First-principles data

Cs$_{2}$PtC$_{2}$ (P$\bar{3}$m1, trigonal), under uniaxial strain of +4.5% in the [0001] direction | SCAN | CBM effective mass 0.42 mₑ